1. the reaction SiCH3* → CH3* + Si* on Si-terminated Mo3Si(110): r2SCAN+rVV10//rev-vdW-DF2 (remark: not checked against measurements) reaction energy (each species adsorbed separately) 0.20 eV
2. LaNi2Sn2 (P4/nmm), crystal structure from r2SCAN: PBEsol + Boltzmann transport with a constant relaxation time (remark: the same calculation in r2SCAN missed its lab check on Hall coefficients for a constant mean free path) ordinary weak-field Hall coefficient at 295 K (negative if electron-like) (field along a) 2.64 ×10⁻¹⁰ m³/C, ordinary weak-field Hall coefficient at 295 K (negative if electron-like) (field along c) -1.20 ×10⁻¹⁰ m³/C, ordinary weak-field Hall coefficient at 295 K (negative if electron-like) (averaged over directions) 1.36 ×10⁻¹⁰ m³/C
3. m-HfO2 (010) slab in vacuum (P21/c, 4 cation layers), uncovered surfaces: r2SCAN+rVV10 (remark: not checked against measurements; it may have no barrier to the lower form; only metastable) surface stress along the cell's 5.09 Å edge (positive if tensile) 0.39 N/m, surface stress perpendicular to the cell's 5.09 Å edge (positive if tensile) 2.87 N/m, magnitude of the shear surface stress along the cell's 5.09 Å edge 2.89 N/m
4. polar orthorhombic (Pca21) Hf0.5Zr0.5O2 with Se on 3.12% of the anion sites, at zero stress, single quasirandom Hf16Zr16O62Se2 supercell without domain walls, tensor axes: 1 long axis, 3 along P (P = 0 in fluorite): DFT (LDA) (remark: not checked against measurements) elastic constant C44 58 GPa, elastic constant C55 93 GPa, elastic constant C66 130 GPa